Calculated properties

formula  symmetry  case  theory  remark  result
ordered Sn0.5Ge0.5Te2  -  nanosheet  DFT (PBE)  -  formation energy 0.0 eV/atom
orthorhombic lanthanum scandium oxide(001) surface  -  11.3 Å film  DFT (PBE)  -  ionization energy 5.3 eV
ordered Cd0.5Hg0.5S0.5Se0.5  P3m1  -  DFT-LDA  doubtful  shear modulus (Hill average) 14.74 GPa; Young's modulus (Hill average) 41.05 GPa; elastic constant C11 82.90 GPa; elastic constant C12 57.03 GPa; elastic constant C13 48.10 GPa; elastic constant C33 97.70 GPa
TaNbAsP  Imm2  -  PET-OMAD-S (machine-learned potential)  without LO-TO splitting  highest zone-center phonon frequency 371 cm-1